When SrAuCuSi2 (I-4m2, #119) (+0.8% [001] uniaxial strain) is calculated with DFT-r2SCAN, the lowest optical phonon at the zone centre (negative if imaginary) is 72.46 cm⁻¹.